Simulation summary

We ran PBEsol on monoclinic ordered Ge0.875Sn0.125 (#8) and found that its mean atomic volume is 24.2 A^3/atom. When trigonal TiSnS2Se2 (#156) is calculated with LDA, the heat of formation is -0.87 eV per atom. When WPt3 (I4/mmm) is calculated with SevenNet-l3i5 (machine-learned potential), the heat of formation is -0.27 eV per atom. We ran PBEsol on LuYAl2O6 (P-3m1) and found that its heat of formation is -3.41 eV per atom. When trigonal CaZn2P2 (#164) (uniaxial strain ε = -1% along [0001]) is calculated with PBEsol+D3(BJ), the calculated Eg^dir is 1.046 eV. We ran MACE-MPA-0 (machine-learned potential) on trigonal B2AlAsSb2 (#156) and found that its K0 is 92 GPa. When trigonal ordered In0.5Ga0.5S (#164) is calculated with HSE06@PBE, the calculated Eg^dir is 1.792 eV. We ran PBEsol on trigonal Pb3CGe2 (#156) and found that its heat of formation is 0.82 eV per atom.